ordered Na0.6Li0.4Cl (C2/m); r²SCAN (remark: doubtful); orientationally averaged effective hole mass (harmonic average) 1.469 m_e